Calculated properties

Q: What does HSE06 on r²SCAN geometries give for an In atom (neighbours O at 2.13, 2.17, 2.20 and 2.32 Å; nearest metal Zn at 2.97 Å; 2.26 Å from the defect) with the most spin in its sphere at an O vacancy (charge +1; the missing O was bonded to 2 In, 1 Ga and 1 Zn; nearest metals Zn at 2.2 Å, In at 2.3 Å, In at 2.3 Å, Ga at 2.5 Å and Zn at 3.3 Å) in glassy InGaZnO$_4$ (remark: not checked against measurements; a learned potential made the glass; the structure isn't a minimum in HSE06; it may ionize in a larger cell; this method's Ga and In couplings were 30 to 70% too small in two measured radicals; the isotropic part lacks core polarization; this form is never the stable one in HSE06)?
A: The isotropic part of the ¹¹⁵In hyperfine tensor is 5117 MHz, the ¹¹⁵In hyperfine interaction along the principal axis of weakest coupling is 5033 MHz, the ¹¹⁵In hyperfine coupling tensor principal component (intermediate in magnitude) is 5036 MHz and the ¹¹⁵In hyperfine interaction along the principal axis of strongest coupling is 5282 MHz.

Task: estimate the transition-state theory on rev-vdW-DF2//r²SCAN+rVV10 result for the reaction O-[C6H15Si]* + Ru(EtCp)2 → O-Ru(EtCp)* + [C6H15Si]EtCp (Ru(EtCp)2 = bis(ethylcyclopentadienyl)ruthenium) at a full inhibitor layer of butyl(dimethylamino)dimethylsilane (bound by SiMe2(nBu)(NMe2) + H* → SiC6H15* + C2H7N; 0.7 per nm²) on methyl-terminated amorphous SiO$_2$ with residual OH (2.8 Si-CH$_3$ and 1.4 OH per nm²), a model of SiOCH (1.45 nm² cell, gas at 10 Pa) (remark: not checked against measurements; a higher saddle may lie on the way; from a constrained structure, not a true saddle; one patch of a glass that a learned potential made; the slab may have a lower form; with estimated vibrations).
Answer: log10[k(250 °C)/s⁻¹] for the adsorbed precursor state reacting -21.2

Q: What does RPBE on r²SCAN+rVV10 geometries give for one Re atom on a free-standing pristine MoTe$_2$ monolayer with the trigonal prismatic 1H structure (remark: not checked against measurements; a trap on the path costs more to leave)?
A: The ΔE‡ for passage through the sheet, relative to the landing site is 0.02 eV.

Task: estimate the r²SCAN+rVV10 result for amorphous HfO2 with 6.7 OH per nm², after adsorbing 6.7 HF per nm² (1.20 nm² cell) (remark: a rebuilt layer, which a real surface needn't reach; one patch of a glass that a learned potential made).
Answer: total number of ruptured back bonds in the cell 8

Task: estimate the optB88-vdW//rev-vdW-DF2 result for CH$_3$CH$_2$CH$_2$(ads) → CH$_3$CHCH$_2$(ads) + H(ads) on hexagonal MoSi$_2$(10$\bar{1}$1) (Si termination) (remark: not checked against measurements).
Answer: reaction energy at infinite separation of the adsorbed species -0.13 eV

Task: estimate the HISS result for Pt on Hf's site in HfZrO4 (space group Pc) (net spin 1 μB at charge -1 and 0 μB at charge -2, in a metastable form at charge -1) (remark: this method missed its lab check).
Answer: (2-/-) CTL above the VBM 2.63 eV and (2-/-) CTL below the CBM 3.86 eV

Q: What does r²SCAN with semicore states give for a Ga atom (bonded to 4 O at 1.82 to 1.87 Å) in amorphous Ga-Zn mixed oxide with a molar Ga-to-Zn ratio of 2:1 (defect-free, quenched sample 2) (remark: such values missed their lab check; a learned potential made the glass)?
A: The ⁷¹Ga quadrupolar coupling constant C_Q is -18.3 MHz.

Q: What does ωB97X-D3(BJ) give for gaseous Ta(NH2)3 (name: triamidotantalum)?
A: The zero-point energy correction is 1.974 eV.

Q: What does r²SCAN ΔSCF on r²SCAN+rVV10 geometries give for a Hf atom (in C11H13Hf; bonded to 11 C, and to Cl of the surface) of reacted HfCp2Me2 (split into C11H13ClHf (with Cl from the slab, with no bond to the surface) and CH3 (on Si)) on Si(100)-(2×1), with one Cl on each dimer atom (coverage 0.85 per nm²) (remark: not checked against measurements; other products may be lower; less sure for a transition metal in a compound)?
A: The core-level Hf 4f7/2 binding-energy shift (relative to Hf bonded to 12 C in gaseous HfCp2Me2) is 0.00 eV, the initial-state part of the Hf 4f7/2 shift (relative to Hf bonded to 12 C in gaseous HfCp2Me2) is 0.96 eV and the final-state (screening) part of the Hf 4f7/2 shift (relative to Hf bonded to 12 C in gaseous HfCp2Me2) is -0.96 eV.

Q: What does r²SCAN+rVV10 give for Br2 adsorbed on bare TiN(100) (coverage 0.86 per nm², reacted: split into 2 × Br (on Ti), 1 Br-Br bond opened)?
A: The nonlocal correlation contribution to the adsorption energy (dispersion) is -0.27 eV.

Q: What does r²SCAN+rVV10 give for In and La co-doped wurtzite AlN (8.33% and 8.33% of cation sites, respectively) (stress-free, one quasi-random Al40In4La4N48 cell) (remark: this method missed its lab check)?
A: The square of the thickness-mode electromechanical coupling factor k$_t$ is 6.1 %.

Task: estimate the r²SCAN+rVV10 result for the reaction H2O(g) + H* → OH* + H2(g) (exchange with a surface group; the molecule's H atom bonds to the surface group's H atom, and the rest of the molecule stays on the surface) at a surface Ga atom on H-precovered GaN(0001) (H on three top atoms in four, 1.05 nm² cell) (remark: the saddle covers only part of the step).
Answer: net charge of the reacting Ga atom from Bader analysis of the transition state 1.67 e and net charge of the reacting O atom from Bader analysis of the transition state -1.25 e

Q: What does PBEsol ΔSCF on r²SCAN geometries give for the O–H complex (O$_{\mathrm{i}}$–H$_{\mathrm{i}}$) in 4H-carborundum (4H polytype, charge -1, atom: O with 1 C at 1.41 Å and 1 Si at 1.63 Å, part of the defect) (remark: such values missed their lab check)?
A: The O 1s XPS chemical shift vs. O on the C site (q = +2) is -2.89 eV.

Q: What does rev-vdW-DF2//r²SCAN+rVV10 give for the reaction [C5H7O2]* + Ru(tmm)(CO)3 → [C5H7O2]Ru(tmm)(CO)2* + CO (Ru(tmm)(CO)3 = tricarbonyl(trimethylenemethane)ruthenium) at a full inhibitor layer of acetylacetone (enol) (bound by Hacac + OH* → C5H7O2* + H2O; 3.6 per nm²) on amorphous Al$_2$O$_3$ film surface with an areal OH density of 7.2/nm² (1.11 nm² cell) (remark: not checked against measurements; one patch of a glass that a learned potential made; the slab has a lower form)?
A: The final-state energy with products adsorbed, relative to reactants at infinite separation is 1.11 eV and the overall reaction energy, separated reactants to separated products is 1.13 eV.

Task: estimate the r²SCAN with HSE06 band edges result for C substituting for Al (C$_{\mathrm{Al}}$) in wurtzite aluminium nitride (remark: the host's gap may be too narrow; this method missed its lab check).
Answer: (0/+) CTL above the VBM 3.87 eV, (0/+) CTL below the CBM 1.73 eV, (-/0) CTL above the VBM 4.11 eV and (-/0) CTL below the CBM 1.49 eV

Q: What does ωB97M-V//ωB97X-D3(BJ) give for the gas-phase protolysis RhCl(CO)2 + (CH3)2NNH2 → Rh(CH3N(CH3)NH)(CO)2 + HCl?
A: The Eckart tunnelling correction κ for the highest-energy TS at 100 °C is 1, the Eckart tunnelling correction κ for the highest-energy TS at 200 °C is 1, the Eckart tunnelling correction κ for the highest-energy TS at 300 °C is 1 and the Eckart tunnelling correction κ for the highest-energy TS at 400 °C is 1.